Simulation summary

## SrPbTeO6 in P312, neutral O interstitial, 27-atom cell, from the pure elements
HSE06 hybrid DFT results
E_form: 1.56 eV